Calculated properties

At the GFN1-xTB (tight binding) level, trigonal Si11Sn (P3m1, #156) shows a K0 of 80 GPa.
According to MACE-MPA-0 (machine-learned potential), tetragonal O6Pb2SnTi (P4/mmm, #123) has a K0 of 161 GPa.
According to DFT-PBEsol, wurtzite GaN (P6_3mc, #186) has a K0 of 193 GPa. When it is measured, the bulk modulus is 204 GPa (300 K).
At the PET-MAD-S 1.6+D3(BJ) (machine-learned potential) level, rhombohedral AgBiF4 (R-3m, #166) shows a K0 of 72 GPa.